bare Si(100), with buckled dimers (p(2×2)), etch step (*Si)2(*SiBr)SiBr → (*Si)2SiBr2 + *Si (Br moving from its neighbour; once the site has reacted with 1 Br2), 1.18 nm² cell by HSE06-D3(BJ)//r²SCAN+rVV10 (remark: r2SCAN+rVV10 missed its lab check on barriers; other bonds change too; the product isn't quite the equation's) => reverse barrier 1.29 eV
(2×1)-reconstructed Si0.5Ge0.5(100) surface with each dimer atom terminated by one hydrogen atom, etch step (*Si)SiH3 + *Ge-H → *Si + *Ge + SiH4(g) (SiH4 leaving, with a neighbour's H; once the site has reacted with 2 H2), at the Si initially coordinated to three H (1.48, 1.48, 1.49 Å) and one Si (2.35 Å), cleavage of its 2.35 Å bond, 1.22 nm² surface cell by HSE06-D3(BJ)//r²SCAN+rVV10 (remark: r2SCAN+rVV10 missed its lab check on barriers; may include the relief of strain in an etched pit; one random arrangement of the alloy) => ΔE‡_rev (adsorbed products → TS) 0.45 eV
α-cristobalite SiO2(101) surface with 4.9 single silanols/nm², etch step (*O)3Ti(OH) + HCl(g) → (*O)3TiCl + H2O(g) (HCl replacing OH; Ti in place of the reacting Si atom), cell area 1.63 nm² by HSE06-D3(BJ)//r²SCAN+rVV10 with a CCSD(T) cluster correction (remark: r2SCAN+rVV10 missed its lab check on barriers; a higher saddle may lie on the way; the saddle covers only a later part of the step; the saddle covers only part of the step) => ΔE‡_rev (adsorbed products → TS) 0.27 eV
a Si dangling bond (backed by three Si) near the interface of SiO2 on Si0.75Ge0.25(001) strained to Si, 0.8 Å into the Si0.75Ge0.25 from interface 2, total charge 0, reaction: Si-H → bare Si + H on a nearby anion by r2SCAN (remark: one path at one site in one model; the end is hardly a minimum; the same calculation in HSE06 missed its lab check) => reverse barrier 0.03 eV, reaction energy, ΔE 2.76 eV
O vacancy near the interface of amorphous Al2O3 on cubic bixbyite In2O3(001), 5.2 Å into the amorphous Al2O3 from interface 1, total charge +1, reaction: H in the O vacancy → the vacancy + H on a nearby anion by HSE06 (remark: one path at one site in one model; may include a change elsewhere in the stack; the products have a lower arrangement; not checked against measurements) => reverse barrier 0.23 eV, reaction energy, ΔE 2.20 eV
adsorbate-free AlN(10-10), etch step *AlBr + HBr(g) → *AlBr-Br + H (on 1 N) (HBr splitting its H-Br bond; once the site has reacted with 1 HBr), cell area 0.93 nm² by RPBE//r²SCAN+rVV10 (remark: not checked against measurements; a barrierless path may exist; the product isn't quite the equation's) => reverse energy barrier ΔE‡ relative to an intermediate 2.39 eV
regular Hf-O bond near the interface of HfO2/nitrided SiO2 on Si(001), 1.1 Å into the amorphous SiO2 from interface 2, the first interface of SiO2 with HfO2, total charge 0, reaction: Hf-O + H2O → Hf-OH + H-O by HISS (remark: one path at one site in one model; the end is hardly a minimum; no saddle lies above both ends; not checked against measurements) => reverse barrier 0.00 eV
Si dangling-bond defect of the Si_2O≡Si type near the interface of SiO2 on Si(001), 1.2 Å into the Si from interface 1, total charge 0, reaction: Si• + H2S → Si-SH + H by HSE06 (remark: one path at one site in one model; the bonds that change differ from those named; the released atom ends up bonded, not free; not checked against measurements) => reverse barrier 1.01 eV
near-interface oxygen vacancy in a-SiO2/a-InGaZnO4, structural model 2, 6.6 Å into the amorphous InGaZnO4 from interface 1, total charge +1, reaction: H in the O vacancy → the vacancy + H on a nearby anion by r2SCAN (remark: one path at one site in one model; the products have a lower arrangement; not checked against measurements) => reverse barrier 1.04 eV, reaction energy, ΔE 0.35 eV
an N dangling bond (backed by two Si and one Ga) near the interface of Si3N4 on the polar faces of GaN, 1.3 Å into the amorphous Si3N4 from interface 1, the Ga face, (0001), of GaN against Si3N4, total charge 0, reaction: N• + H2 → N-H + H by r²SCAN+rVV10 (remark: one path at one site in one model; the H2 is bound to the site; the released atom ends up bonded, not free; a doubtful saddle; no saddle lies above both ends; not checked against measurements) => reverse barrier 0.42 eV
an N dangling bond (backed by two Si) near the interface of Si3N4 on Si(001), 4.4 Å into the amorphous Si3N4 from interface 1, total charge 0, reaction: N• + H2 → N-H + H by r2SCAN (remark: one path at one site in one model; the products have a lower arrangement; not checked against measurements) => reverse barrier 0.40 eV
bare monoclinic HfO2(-111), reaction MoF6 → MoF5* + F* (dissociative adsorption), 1.31 nm² supercell by r²SCAN+rVV10 (remark: this method missed its lab check on barriers; a further reaction gives a lower product; a higher saddle may lie on the way; a lower path may exist; the saddle covers only a later part of the step) => reverse barrier 0.04 eV
N DB with two Si back bonds near the Si4O5N2/(001) Si interface, 4.6 Å into the amorphous Si4O5N2 from interface 2, total charge 0, reaction: N-H + H′2 → N-H′ + HH′ by r2SCAN (remark: one path at one site in one model; not checked against measurements) => reverse barrier 3.07 eV
N-Ga2Al dangling bond near the polar Al0.25Ga0.75N/Si3N4 interfaces, 1.0 Å into the Al0.25Ga0.75N from interface 2, the N face, (000-1), of Al0.25Ga0.75N against Si3N4, total charge +1, reaction: N-H + H on an anion → bare N + H2 by r2SCAN (remark: one path at one site in one model; the bonds that change differ from those named; the end was held apart, and is no minimum; a doubtful saddle; no saddle lies above both ends; more than one step, with one saddle converged; a lower spin state wasn't relaxed; not checked against measurements) => reverse barrier 0.00 eV
β-Si3N4(0001) bearing 6.0 NH2 groups and 6.0 NH groups per nm², reaction N-SiCl3* + N2H4 → N-SiCl2(NHNH2)* + HCl (co-reactant's ligand exchange; following N-H* + SiCl4 → N-SiCl3* + HCl; the grafted Si is bonded to one NH of the surface), 1.50 nm² supercell by ωB97M-V//r²SCAN+rVV10 with a CCSD(T) cluster correction (remark: r2SCAN+rVV10 missed its lab check on barriers; other bonds change too) => ΔE‡_rev (adsorbed products) 0.92 eV, overall energy barrier including desorption (largest rise from any state to a later one) 1.01 eV
threefold-coordinated Si with two C and one N neighbours and an unpaired dangling bond, near the nitrided SiO2/4H-SiC(11-20) interface, 0.6 Å into the 4H-SiC from interface 2, total charge -1, reaction: Si-H → H in one of that atom's back bonds by r2SCAN (remark: one path at one site in one model; the bonds that change differ from those named; the same calculation in HSE06 missed its lab check) => reverse barrier 0.27 eV
fluorine-terminated (110) face of rutile SnO2 with 4.7 bridging and 4.7 singly coordinated F per nm², etch step *SnF + HCl(g) → *SnF-Cl + H (on 1 F) (HCl splitting its H-Cl bond), 1.29 nm² supercell by r²SCAN+rVV10 (remark: not checked against measurements; other bonds change too; sensitive to the slab's thickness; the product isn't quite the equation's) => reverse barrier 0.49 eV